Relaxed structures from a DFT study of a Si vacancy near the interface of SiO2 on relaxed Si0.5Ge0.5(001)

They can include metastable forms and reference structures, such as a clean host or a free molecule. Learned potentials proposed many of the starting structures, and made any amorphous part.

A periodic cell (Ge47H4O72Si88, charge +2), relaxed in HSE06:
211
Lattice="11.1006 0 0 0 11.1006 0 0.0499 0.6202 30.3851" pbc="T T T"
O 1.742 2.066 0.114
O 10.525 5.487 0.06
Ge 6.714 1.237 0.379
Ge 1.721 7.315 0.382
O 5.169 9.373 0.431
Si 6.641 6.408 0.64
Si 4.766 4.853 0.659
Si 9.544 4.496 0.869
Si 9.622 9.848 0.921
Si 2.635 1.005 1.073
Si 5.8 8.414 1.605
Ge 5.73 3.009 1.825
Si 2.905 5.792 1.806
O 1.666 11.023 1.831
Ge 0.087 8.388 1.905
Si 8.193 0.222 1.97
Ge 10.962 3.123 2.142
Si 8.188 5.73 2.268
Ge 4.02 1.762 2.984
Ge 4.235 7.272 3.145
Si 1.291 10.025 3.129
Si 1.516 4.45 3.235
Si 6.916 9.797 3.227
Ge 9.634 1.547 3.381
Ge 9.649 7.189 3.391
Si 6.947 4.243 3.479
Ge 5.391 0.179 4.435
Si 2.809 8.695 4.491
Si 2.796 3.042 4.613
Ge 11.075 0.135 4.713
Ge 11.092 5.724 4.676
Ge 5.489 5.75 4.661
Si 8.296 8.605 4.733
Si 8.321 2.981 4.831
Ge 6.867 1.494 6.001
Ge 1.431 1.615 6.013
Ge 1.462 7.226 5.954
Si 4.112 9.955 5.993
Si 4.103 4.383 6.058
Si 9.719 4.358 6.119
Ge 6.958 7.119 6.061
Si 9.66 9.918 6.123
Si 2.77 0.184 7.416
Ge 5.534 3.002 7.421
Si 2.747 5.763 7.409
Ge 11.107 8.544 7.448
Ge 5.528 8.586 7.403
Si 8.265 0.161 7.455
Ge 0.035 2.994 7.468
Si 8.321 5.722 7.465
Ge 4.119 1.584 8.836
Ge 9.666 1.579 8.822
Si 6.961 4.346 8.835
Si 1.416 4.392 8.834
Ge 4.118 7.155 8.807
Si 1.427 9.925 8.835
Si 6.933 9.91 8.844
Ge 9.681 7.128 8.854
Si 2.775 3.024 10.215
Si 8.331 2.992 10.221
Ge 5.529 5.726 10.205
Ge 11.084 5.696 10.247
Si 2.769 8.545 10.23
Si 8.287 8.549 10.215
Ge 5.546 11.281 10.248
Ge 11.096 11.27 10.234
Ge 1.424 1.62 11.638
Ge 6.984 1.606 11.647
Si 9.671 4.327 11.637
Si 4.125 4.369 11.614
Ge 1.413 7.103 11.629
Ge 6.934 7.136 11.629
Si 4.139 9.899 11.617
Si 9.656 9.892 11.588
Ge 5.576 3.075 13.015
Si 2.754 5.669 13.043
Si 8.293 5.691 12.984
Ge 11.034 8.499 12.961
Si 2.81 11.275 12.989
Si 8.348 11.256 13.011
Ge 11.102 3.02 13.071
Ge 5.504 8.532 13.056
Si 1.365 9.888 14.249
Ge 4.229 1.597 14.377
Ge 9.684 1.579 14.439
Ge 9.67 7.019 14.395
Si 7.005 9.872 14.384
Si 1.421 4.344 14.524
Si 6.927 4.467 14.472
Ge 4.049 7.103 14.457
Si 2.582 8.523 15.726
Si 2.786 2.876 15.836
Si 8.306 3.046 15.766
Si 8.341 8.479 15.755
Ge 0.056 11.216 15.751
Ge 5.695 11.281 15.782
Ge 5.514 5.849 15.94
Ge 11.123 5.755 15.948
Ge 3.737 10.265 16.829
Si 1.994 0.858 16.938
Si 10.159 9.405 16.938
Si 0.798 7.75 17.136
Si 7.127 1.596 17.152
Si 4.202 4.245 17.172
Ge 9.819 4.134 17.299
Si 6.946 7.318 17.303
H 10.82 3.048 17.721
O 8.352 0.943 18.052
O 7.696 6.181 18.174
O 3.309 5.082 18.306
H 3.95 9.875 18.289
Si 5.445 2.638 18.381
O 6.378 8.387 18.417
O 9.719 9.827 18.465
O 1.816 0.764 18.593
O 4.34 1.482 18.758
O 0.987 7.614 18.789
Si 8.789 5.396 19.064
Si 8.86 10.996 19.176
O 0.913 5.119 19.444
Si 2.913 1.517 19.522
O 2.332 2.998 19.59
Si 2.419 4.576 19.564
O 9.834 6.482 19.669
O 5.928 3.253 19.796
O 7.517 10.367 19.82
Si 0.334 6.571 19.854
Si 6.543 9.084 19.878
O 9.817 0.615 20.28
O 8.026 4.704 20.319
O 5.083 9.549 20.426
Si 6.576 4.245 20.872
O 3.155 0.979 21.007
O 3.01 5.024 20.984
O 7.157 8.075 21.003
O 5.575 5.493 21.093
O 0.706 6.85 21.401
O 3.827 7.442 21.365
Si 4.138 5.899 21.696
Si 4.33 8.927 21.728
Si 10.393 11.328 21.746
O 10.059 9.762 21.954
O 0.883 11.472 22.018
O 6.717 3.433 22.249
O 3.058 9.798 22.192
Si 2.478 11.315 22.244
Si 6.935 8.091 22.612
O 9.584 1.091 22.841
O 5.475 8.763 22.891
Si 0.483 6.673 22.991
O 7.051 6.578 23.164
O 4.036 5.62 23.294
Si 9.657 9.045 23.333
O 10.382 7.635 23.417
O 8.053 8.945 23.401
O 11.087 5.228 23.517
O 2.928 0.823 23.674
Si 6.407 3.082 23.786
O 1.848 6.971 23.811
O 4.943 2.455 24.017
O 9.579 3.327 24.138
Si 9.035 1.834 24.152
O 7.431 1.91 24.214
Si 3.102 6.207 24.486
Si 7.256 5.913 24.624
O 10.197 9.863 24.595
O 6.578 4.444 24.657
Si 10.084 4.732 24.679
Si 3.896 1.496 24.772
O 8.833 5.731 24.939
O 3.949 7.289 25.331
O 9.525 1.107 25.511
O 2.628 5.022 25.495
O 6.572 6.942 25.688
O 4.641 11.51 25.736
O 2.995 2.421 25.757
Si 10.263 10.83 25.844
O 10.851 4.503 26.103
O 0.718 11.089 26.208
Si 5.197 7.541 26.316
Si 3.11 3.845 26.491
O 5.231 9.116 26.689
O 4.623 4.17 26.958
Si 4.534 10.537 27.024
O 9.56 10.123 27.136
O 2.961 10.37 27.401
Si 1.513 11.014 27.604
Si 10.713 4.828 27.665
O 4.978 6.71 27.696
O 2.335 3.754 27.918
O 9.212 5.385 27.929
Si 5.178 5.157 28.093
O 0.61 6.056 28.083
O 1.489 1.345 28.317
O 6.723 4.716 28.259
O 5.216 11.148 28.388
Si 10.204 9.644 28.515
O 0.662 10.055 28.607
O 11.051 3.55 28.658
O 10.165 8.069 28.789
Si 1.41 2.837 28.87
Si 7.991 5.384 28.964
Si 0.191 7.017 29.313
O 4.433 4.982 29.524
H 7.576 2.337 29.573
O 7.507 6.83 29.575
O 9.386 10.398 29.728
Si 5.106 11.392 29.99
O 8.508 4.47 30.222
H 2.725 9.046 30.348
O 3.64 0.895 30.371

A periodic cell (Ge47H4O72Si88, charge +1, net moment 1 μB), relaxed in HSE06:
211
Lattice="11.1006 0 0 0 11.1006 0 0.0499 0.6202 30.3851" pbc="T T T"
O 10.491 5.468 0.095
O 10.895 0.319 0.296
O 5.169 9.372 0.439
Ge 6.782 1.35 0.522
Ge 1.66 7.35 0.47
Si 4.696 4.87 0.696
Si 6.642 6.37 0.72
Si 9.865 10.221 0.736
Si 9.584 4.424 0.942
Si 0.986 1.192 0.972
Si 5.78 8.384 1.698
Ge 5.561 3.009 1.934
Si 2.834 5.791 1.871
Ge 0.042 8.565 1.895
O 1.806 0.166 1.981
Si 8.255 0.178 2.04
Ge 11.062 2.974 2.099
Si 8.229 5.699 2.307
Ge 4.17 7.287 3.195
Si 1.318 10.134 3.164
Si 1.458 4.418 3.3
Si 6.932 9.809 3.278
Ge 4.143 1.661 3.366
Ge 9.707 7.23 3.37
Ge 9.556 1.649 3.465
Si 6.911 4.266 3.536
Si 2.8 8.771 4.543
Ge 5.542 0.15 4.667
Ge 11.036 0.196 4.739
Si 2.781 3.072 4.726
Ge 0.028 5.77 4.7
Ge 5.463 5.779 4.706
Si 8.332 8.594 4.748
Si 8.282 3.01 4.91
Ge 1.446 7.276 5.995
Ge 1.401 1.63 6.082
Si 4.088 4.434 6.138
Si 9.716 4.417 6.14
Ge 6.961 7.146 6.09
Si 4.121 9.962 6.087
Ge 6.924 1.547 6.172
Si 9.66 9.944 6.152
Si 2.758 0.207 7.476
Si 8.315 0.178 7.546
Ge 0.014 3.037 7.505
Ge 5.511 3.033 7.498
Si 8.319 5.748 7.498
Si 2.736 5.823 7.464
Ge 5.537 8.587 7.464
Ge 11.107 8.585 7.489
Ge 4.101 1.613 8.89
Ge 9.696 1.607 8.89
Si 1.406 4.425 8.867
Si 6.965 4.374 8.88
Ge 4.125 7.176 8.868
Ge 9.675 7.16 8.884
Si 1.419 9.944 8.887
Si 6.939 9.929 8.891
Ge 5.533 5.741 10.249
Si 8.332 3.012 10.26
Si 2.759 3.053 10.254
Ge 11.073 5.723 10.274
Si 2.771 8.57 10.272
Si 8.289 8.568 10.256
Ge 5.542 11.303 10.28
Ge 11.113 11.297 10.291
Si 4.124 4.386 11.646
Si 9.659 9.915 11.62
Ge 1.43 1.645 11.682
Ge 6.982 1.623 11.674
Si 9.672 4.348 11.669
Ge 1.413 7.119 11.652
Ge 6.937 7.152 11.661
Si 4.139 9.923 11.652
Ge 5.572 3.086 13.038
Si 8.29 5.705 13.012
Ge 11.038 8.516 12.977
Si 2.816 11.3 13.022
Si 8.344 11.274 13.033
Ge 11.102 3.04 13.101
Si 2.751 5.683 13.065
Ge 5.506 8.546 13.075
Si 1.365 9.906 14.261
Ge 4.233 1.614 14.407
Ge 9.68 7.032 14.401
Si 7.007 9.881 14.395
Ge 9.681 1.596 14.455
Si 1.429 4.355 14.548
Si 6.922 4.473 14.491
Ge 4.051 7.115 14.468
Si 2.585 8.537 15.727
Si 8.3 3.052 15.784
Si 8.349 8.488 15.754
Ge 0.049 11.229 15.758
Ge 5.692 11.277 15.79
Si 2.791 2.89 15.868
Ge 5.506 5.852 15.949
Ge 11.125 5.767 15.951
Ge 3.731 10.275 16.836
Si 1.986 0.864 16.938
Si 10.163 9.412 16.938
Si 7.12 1.583 17.147
Si 0.802 7.762 17.118
Si 4.211 4.253 17.209
Ge 9.813 4.154 17.3
Si 6.944 7.324 17.272
H 10.809 3.074 17.747
O 8.333 0.921 18.059
O 7.683 6.219 18.195
O 6.349 8.423 18.346
H 3.929 9.893 18.299
Si 5.459 2.626 18.386
O 3.315 5.065 18.361
O 9.733 9.823 18.475
O 1.803 0.746 18.596
O 4.318 1.504 18.755
O 1.005 7.628 18.769
Si 8.792 5.427 19.055
Si 8.859 10.983 19.178
Si 2.893 1.51 19.518
O 0.901 5.132 19.455
O 2.275 2.976 19.609
Si 2.391 4.553 19.59
O 9.838 6.516 19.662
O 6.017 3.153 19.811
Si 0.339 6.599 19.832
Si 6.522 9.069 19.823
O 7.532 10.324 19.835
O 9.808 0.627 20.274
O 8.047 4.72 20.313
O 5.071 9.558 20.38
Si 6.623 4.193 20.865
O 7.077 7.98 20.905
O 3.161 0.955 20.993
O 2.973 4.969 21.027
O 5.554 5.391 21.046
O 3.835 7.391 21.213
O 0.727 6.917 21.366
Si 4.14 5.867 21.643
Si 4.3 8.876 21.637
Si 10.396 11.322 21.73
O 10.011 9.766 21.916
O 0.891 11.419 21.992
O 3.027 9.733 22.12
O 6.832 3.401 22.247
Si 2.483 11.261 22.209
Si 6.865 7.983 22.513
O 9.649 1.111 22.842
O 5.418 8.67 22.817
Si 0.509 6.722 22.95
O 6.982 6.479 23.083
O 4.085 5.694 23.254
O 7.987 8.834 23.271
Si 9.576 9.017 23.265
O 11.106 5.269 23.44
O 10.416 7.678 23.406
O 2.965 0.744 23.64
Si 6.496 3.015 23.771
O 1.878 7.02 23.761
O 5.057 2.31 23.912
O 9.676 3.339 24.138
Si 9.158 1.839 24.184
O 7.55 1.898 24.27
Si 3.132 6.261 24.437
O 6.574 4.385 24.645
Si 10.111 4.787 24.619
Si 7.23 5.864 24.559
O 9.911 9.869 24.556
Si 3.951 1.453 24.701
O 8.816 5.736 24.823
O 3.954 7.328 25.325
O 2.673 5.05 25.404
O 9.721 1.132 25.527
O 3.095 2.473 25.607
O 6.567 6.908 25.617
O 4.634 11.48 25.732
Si 10.244 10.741 25.82
O 10.867 4.68 26.045
O 0.748 10.694 26.048
Si 5.225 7.518 26.295
Si 3.163 3.873 26.388
O 5.297 9.098 26.667
O 4.643 4.2 26.949
Si 4.533 10.477 26.986
O 9.527 10.111 27.132
O 2.985 10.275 27.406
Si 1.489 10.871 27.468
Si 10.691 4.863 27.629
O 2.302 3.754 27.741
O 5.027 6.708 27.682
O 1.444 1.325 27.822
O 9.183 5.382 27.935
Si 5.189 5.157 28.121
O 0.612 6.021 28.151
O 6.721 4.685 28.32
O 11.001 3.47 28.442
O 5.238 11.111 28.366
Si 10.157 9.623 28.53
Si 1.357 2.742 28.555
O 0.625 10.076 28.584
O 10.185 8.037 28.75
Si 8.001 5.353 29.025
Si 0.18 7.002 29.37
O 4.411 5.018 29.535
H 7.438 2.374 29.57
O 7.486 6.788 29.637
O 9.276 10.301 29.711
Si 5.569 11.253 29.919
O 1.857 2.456 30.088
O 8.539 4.42 30.256
H 2.733 8.983 30.342

A periodic cell (Ge47H4O72Si88, charge +1, net moment 1 μB), relaxed in HSE06:
211
Lattice="11.1006 0 0 0 11.1006 0 0.0499 0.6202 30.3851" pbc="T T T"
O 3.616 0.199 0.003
O 1.855 2.028 0.025
O 10.492 5.482 0.081
Ge 6.727 1.224 0.409
Ge 1.715 7.298 0.431
O 5.227 9.329 0.401
Si 4.755 4.849 0.671
Si 6.647 6.386 0.672
Si 9.562 4.445 0.919
Si 9.635 9.868 0.954
Si 2.653 0.974 1.058
Si 5.808 8.39 1.617
Ge 5.719 3.002 1.835
Si 2.881 5.755 1.843
O 1.677 10.988 1.806
Ge 0.071 8.379 1.939
Si 8.206 0.231 2.017
Ge 11.03 2.979 2.001
Si 8.193 5.699 2.277
Ge 4.002 1.753 2.986
Ge 4.215 7.265 3.149
Si 1.282 10.034 3.132
Si 1.426 4.414 3.224
Si 6.908 9.794 3.236
Ge 9.619 1.615 3.402
Ge 9.629 7.173 3.414
Si 6.928 4.239 3.498
Ge 5.38 0.179 4.443
Si 2.791 8.696 4.499
Si 2.761 3.05 4.596
Ge 11.048 0.16 4.696
Ge 5.472 5.747 4.667
Ge 11.106 5.726 4.683
Si 8.287 8.605 4.743
Si 8.296 2.971 4.852
Ge 6.837 1.509 6.021
Ge 1.417 1.615 6.01
Ge 1.43 7.237 5.966
Si 4.096 9.959 5.996
Si 4.07 4.386 6.053
Si 9.701 4.371 6.116
Ge 6.942 7.12 6.067
Si 9.65 9.933 6.119
Si 2.752 0.189 7.42
Ge 5.499 3.008 7.427
Si 2.724 5.773 7.408
Ge 5.515 8.59 7.404
Si 8.25 0.171 7.453
Ge 0.019 3.002 7.461
Si 8.31 5.725 7.467
Ge 11.094 8.565 7.455
Ge 4.097 1.593 8.842
Ge 9.655 1.587 8.82
Si 1.399 4.396 8.834
Si 6.944 4.351 8.832
Ge 4.104 7.158 8.806
Si 1.409 9.933 8.843
Si 6.921 9.916 8.843
Ge 9.666 7.138 8.853
Si 2.756 3.03 10.22
Si 8.318 2.999 10.217
Ge 5.518 5.732 10.202
Ge 11.069 5.704 10.243
Si 2.758 8.551 10.229
Si 8.275 8.555 10.216
Ge 5.533 11.288 10.245
Ge 11.083 11.283 10.237
Ge 1.411 1.627 11.641
Ge 6.974 1.611 11.643
Si 9.659 4.334 11.634
Si 4.115 4.375 11.612
Ge 1.403 7.107 11.625
Ge 6.922 7.14 11.627
Si 4.129 9.905 11.616
Si 9.646 9.9 11.587
Ge 5.566 3.08 13.011
Si 2.746 5.674 13.041
Si 8.282 5.697 12.984
Ge 11.027 8.507 12.955
Si 2.801 11.282 12.989
Si 8.337 11.262 13.008
Ge 11.092 3.029 13.07
Ge 5.496 8.538 13.053
Si 1.358 9.893 14.247
Ge 4.223 1.603 14.376
Ge 9.676 1.583 14.435
Ge 9.665 7.026 14.388
Si 6.998 9.876 14.382
Si 1.416 4.349 14.521
Si 6.918 4.47 14.47
Ge 4.043 7.108 14.453
Si 2.577 8.528 15.723
Ge 0.051 11.223 15.748
Si 2.781 2.882 15.839
Si 8.299 3.048 15.764
Si 8.339 8.486 15.752
Ge 5.691 11.284 15.781
Ge 11.119 5.764 15.94
Ge 5.508 5.855 15.938
Ge 3.73 10.27 16.827
Si 1.988 0.863 16.936
Si 10.158 9.409 16.935
Si 0.795 7.754 17.131
Si 7.127 1.594 17.151
Si 4.203 4.248 17.174
Ge 9.815 4.142 17.287
Si 6.945 7.324 17.293
H 10.815 3.06 17.721
O 8.351 0.948 18.063
O 7.694 6.196 18.179
O 3.312 5.074 18.321
H 3.938 9.88 18.288
Si 5.448 2.639 18.376
O 6.378 8.4 18.406
O 9.725 9.833 18.468
O 1.812 0.766 18.594
O 4.336 1.49 18.752
O 0.99 7.614 18.785
Si 8.793 5.403 19.053
Si 8.868 11 19.18
Si 2.912 1.515 19.52
O 0.915 5.119 19.454
O 2.323 2.992 19.611
Si 2.419 4.57 19.575
O 9.838 6.485 19.669
O 5.94 3.237 19.797
O 7.53 10.363 19.83
Si 0.337 6.574 19.852
Si 6.55 9.085 19.869
O 9.826 0.617 20.286
O 8.035 4.703 20.308
O 5.093 9.556 20.423
Si 6.591 4.234 20.866
O 3.17 0.966 20.999
O 3.011 5.016 20.995
O 7.155 8.058 20.984
O 5.582 5.477 21.084
O 3.838 7.435 21.327
O 0.711 6.861 21.398
Si 4.149 5.897 21.685
Si 4.337 8.917 21.714
Si 10.409 11.331 21.751
O 10.064 9.769 21.962
O 0.901 11.463 22.014
O 6.755 3.425 22.242
O 3.067 9.785 22.187
Si 2.496 11.306 22.242
Si 6.938 8.067 22.593
O 9.621 1.104 22.849
O 5.477 8.733 22.877
Si 0.501 6.687 22.99
O 7.07 6.556 23.143
O 4.061 5.646 23.286
Si 9.652 9.044 23.335
O 10.399 7.647 23.419
O 8.049 8.93 23.378
O 11.113 5.243 23.523
O 2.955 0.815 23.667
Si 6.444 3.071 23.78
O 1.872 6.995 23.794
O 4.986 2.428 23.988
O 9.621 3.337 24.149
Si 9.083 1.843 24.169
O 7.477 1.911 24.221
Si 3.124 6.232 24.478
O 6.601 4.435 24.648
Si 7.274 5.907 24.613
O 10.147 9.86 24.61
Si 10.113 4.748 24.692
Si 3.928 1.495 24.762
O 8.851 5.737 24.928
O 3.968 7.31 25.328
O 9.582 1.119 25.524
O 2.649 5.042 25.472
O 3.034 2.45 25.718
O 6.588 6.943 25.662
O 4.662 11.516 25.738
Si 10.28 10.819 25.86
O 10.875 4.538 26.114
O 0.752 11.016 26.178
Si 5.224 7.549 26.311
Si 3.143 3.868 26.468
O 5.278 9.126 26.669
O 4.652 4.201 26.94
Si 4.566 10.535 27.026
O 9.582 10.14 27.165
O 2.994 10.338 27.385
Si 1.546 10.989 27.581
Si 10.73 4.831 27.688
O 5.012 6.722 27.689
O 2.358 3.774 27.879
O 9.221 5.365 27.948
Si 5.201 5.168 28.101
O 0.612 6.063 28.119
O 1.534 1.353 28.212
O 6.74 4.712 28.269
O 5.244 11.146 28.385
Si 10.232 9.661 28.548
O 11.09 3.53 28.635
O 0.693 10.071 28.615
Si 1.458 2.825 28.825
O 10.182 8.086 28.813
Si 8.007 5.365 29
Si 0.183 7.012 29.361
O 4.437 5.001 29.518
H 7.58 2.323 29.596
O 7.509 6.812 29.598
O 9.424 10.43 29.753
Si 5.142 11.366 29.999
O 8.515 4.444 30.245
H 2.713 9.03 30.381

A periodic cell (Ge47H4O72Si88), relaxed in HSE06:
211
Lattice="11.1006 0 0 0 11.1006 0 0.0499 0.6202 30.3851" pbc="T T T"
O 10.437 5.529 0.222
O 3.048 0.322 0.28
O 0.319 0.129 0.394
Si 1.588 1.144 0.485
Ge 6.449 1.118 0.552
Ge 1.708 7.328 0.558
O 4.793 9.386 0.703
Si 4.689 4.762 0.769
Si 6.61 6.322 0.787
Si 9.642 4.284 0.902
Si 10.141 10.29 0.853
Si 5.673 8.399 1.719
Si 8.285 0.184 1.944
Ge 0.238 2.783 1.939
Si 2.868 5.738 1.939
Ge 5.393 2.795 2.008
Ge 0.281 8.657 2.081
Si 8.247 5.543 2.321
Si 7.017 9.752 3.228
Si 1.501 4.314 3.308
Ge 4.226 7.186 3.293
Ge 3.817 1.26 3.405
Ge 9.699 1.577 3.359
Ge 9.787 7.144 3.366
Si 6.862 4.11 3.544
Si 1.709 10.138 3.5
Ge 5.555 11.118 4.648
Ge 0.056 5.655 4.712
Si 8.369 8.5 4.727
Ge 0.008 0.139 4.773
Si 2.756 2.932 4.77
Si 8.369 2.91 4.844
Ge 5.514 5.665 4.76
Si 2.899 8.56 4.774
Ge 6.974 1.451 6.108
Si 4.128 4.292 6.149
Ge 1.471 7.1 6.088
Ge 7.007 7.066 6.108
Si 9.709 9.844 6.139
Ge 1.388 1.573 6.183
Si 9.731 4.328 6.152
Si 4.226 9.852 6.189
Ge 5.587 2.93 7.493
Si 2.78 5.667 7.514
Si 8.359 5.675 7.516
Ge 0.045 8.496 7.509
Ge 5.621 8.486 7.542
Si 2.808 11.231 7.507
Si 8.345 11.184 7.523
Ge 11.109 2.978 7.572
Ge 4.158 1.541 8.905
Ge 9.693 1.522 8.909
Si 1.431 4.335 8.928
Si 7.003 4.298 8.893
Ge 4.163 7.072 8.889
Ge 9.71 7.089 8.908
Si 1.46 9.866 8.902
Si 7.006 9.857 8.929
Si 8.359 2.946 10.286
Si 2.809 2.974 10.283
Ge 5.574 5.661 10.275
Ge 11.109 5.668 10.307
Si 2.814 8.492 10.283
Si 8.346 8.504 10.293
Ge 0.045 11.228 10.298
Ge 5.593 11.238 10.299
Ge 1.463 1.58 11.695
Ge 7.011 1.57 11.703
Si 4.158 4.325 11.674
Si 9.703 4.293 11.69
Ge 1.448 7.067 11.674
Ge 6.973 7.091 11.677
Si 4.181 9.861 11.658
Si 9.701 9.863 11.65
Si 8.326 5.657 13.037
Ge 11.088 8.476 12.999
Si 2.859 11.248 13.029
Ge 0.044 2.994 13.114
Ge 5.607 3.036 13.067
Si 2.784 5.635 13.082
Ge 5.549 8.498 13.085
Si 8.383 11.233 13.058
Si 1.406 9.879 14.274
Ge 4.266 1.569 14.43
Ge 9.722 6.999 14.412
Si 7.04 9.843 14.412
Ge 9.714 1.57 14.476
Si 6.948 4.436 14.515
Ge 4.077 7.085 14.467
Si 1.463 4.315 14.567
Si 2.628 8.518 15.732
Si 8.332 3.027 15.81
Si 8.404 8.468 15.759
Ge 0.1 11.217 15.768
Ge 5.728 11.238 15.817
Si 2.832 2.86 15.891
Ge 0.063 5.742 15.965
Ge 5.521 5.833 15.952
Ge 3.756 10.254 16.861
Si 2.023 0.847 16.978
Si 10.203 9.419 16.956
Si 0.836 7.76 17.1
Si 7.14 1.566 17.17
Si 4.217 4.263 17.236
Si 6.963 7.323 17.235
Ge 9.829 4.161 17.326
H 10.813 3.09 17.819
O 8.347 0.94 18.12
O 7.652 6.218 18.197
O 3.256 5.065 18.346
O 6.378 8.48 18.256
H 3.938 9.871 18.322
Si 5.488 2.645 18.403
O 9.82 9.88 18.494
O 1.837 0.746 18.638
O 1.049 7.66 18.749
O 4.318 1.568 18.806
Si 8.801 5.475 19.047
Si 8.918 11.006 19.222
O 0.863 5.201 19.529
Si 2.89 1.563 19.561
O 2.209 3.008 19.62
Si 2.344 4.586 19.599
O 9.827 6.614 19.595
Si 6.541 9.086 19.748
O 6.152 3.125 19.8
Si 0.322 6.696 19.828
O 7.613 10.283 19.855
O 9.834 0.672 20.338
O 8.092 4.787 20.337
O 5.104 9.641 20.279
Si 6.658 4.232 20.841
O 6.996 7.915 20.785
O 5.534 5.391 20.893
O 2.96 5.013 21.019
O 3.859 7.442 20.987
O 3.182 1.06 21.053
O 0.639 7.144 21.342
Si 4.159 5.944 21.515
Si 4.293 8.916 21.488
Si 10.435 11.44 21.816
O 3.003 9.744 21.964
O 0.938 11.48 22.045
O 9.99 9.92 22.068
Si 2.531 11.276 22.226
O 6.835 3.504 22.257
Si 6.792 7.934 22.393
O 5.379 8.692 22.69
O 9.772 1.305 22.917
Si 0.49 6.909 22.931
O 6.827 6.451 23.006
O 4.164 5.913 23.126
O 7.97 8.707 23.104
O 10.973 5.46 23.277
Si 9.486 9.102 23.346
O 10.539 7.93 23.581
O 3.106 0.594 23.68
O 1.906 7.097 23.671
Si 6.508 3.079 23.772
O 5.187 2.171 23.859
Si 9.284 1.99 24.292
O 7.688 2.135 24.307
Si 3.196 6.395 24.327
O 9.955 3.428 24.381
Si 7.083 5.913 24.512
O 6.391 4.449 24.647
Si 10.097 5.001 24.556
Si 4.073 1.386 24.717
O 8.672 5.745 24.665
O 9.366 9.947 24.682
O 2.819 5.087 25.169
O 3.933 7.451 25.296
O 3.178 2.505 25.438
O 9.693 1.185 25.63
O 6.498 7 25.571
O 10.869 5.308 25.932
O 0.521 10.515 25.898
Si 10.016 10.733 25.887
O 4.734 11.554 25.884
Si 3.175 3.914 26.198
Si 5.174 7.597 26.326
O 5.237 9.147 26.816
O 4.547 4.17 27.003
O 2.839 10.27 27.072
Si 4.431 10.531 27.123
Si 1.367 10.854 27.235
O 2.027 3.852 27.294
O 9.418 10.157 27.275
O 1.243 1.342 27.466
Si 10.594 5.087 27.5
O 4.966 6.684 27.644
O 10.74 3.517 27.942
O 9.092 5.581 27.863
Si 1.101 2.82 28.079
Si 5.143 5.148 28.136
O 6.688 4.695 28.29
O 0.569 6.009 28.294
O 0.659 10.101 28.474
Si 10.2 9.66 28.6
O 4.72 11.107 28.634
O 10.211 8.077 28.842
Si 7.969 5.367 29.002
Si 0.168 7.02 29.497
H 7.062 2.338 29.649
O 1.599 2.772 29.601
O 4.403 5.019 29.569
O 7.417 6.75 29.687
O 9.502 10.375 29.856
O 8.621 4.382 30.135
H 2.805 8.858 30.313
Si 4.601 11.411 30.267
